First-principles data

crystal; symmetry; case; functional; remark; result; experiment
Ca₂PtPd; Fm-3m, #225; -; PET-OMat-S (machine-learned potential); -; lowest optical phonon at the zone centre (negative if imaginary) 62.23 cm⁻¹; -
Na₂TaBiO₆; R3, #146; (0001)-plane biaxial strain: -0.8%; HSE06 hybrid DFT; -; calculated band gap 2.8 eV; -
wurtzite HgTe; -; -; HSE06 hybrid DFT; doubtful: it includes the strain energy of another functional's geometry; energy of formation -0.3 eV/atom; HgTe (cubic, F-43m): formation enthalpy -32.2 kJ/mol, or -0.167 eV/atom (298 K)
beta-Si₃N₄; -; ε_[11-20] = -1.5%, uniaxial; r2SCAN meta-GGA; -; "energy relative to the unstrained cell 2.492 meV/atom; uniaxial stress, positive in tension -5.073 GPa"; -
Hf₄AuC₂As; P-6m2, #187; -; PET-OMat-S (machine-learned potential); -; lowest optical phonon at the zone centre (negative if imaginary) 57.23 cm⁻¹; -
Ta₄Au; Fmmm, #69; (010) biaxial strain, ε∥ = -3%, ε⊥ = 0; r2SCAN meta-GGA; -; lowest optical phonon at the zone centre (negative if imaginary) 25.08 cm⁻¹; -
PtPd2Ga; P4/mmm; -; PET-MAD-S 1.6 (machine-learned potential); -; bulk modulus 173 GPa; -
Mg₆NbV₂Pb₃; C2/m, #12; fixed Mg₆Ti₂NbPb₃ cell; DFT (PBEsol); -; "density of states within about 0.4 eV of the Fermi level 0.693 states/eV per atom; spin polarisation near the Fermi level 30.40 %; largest spin moment on one atom 2.498 μB"; -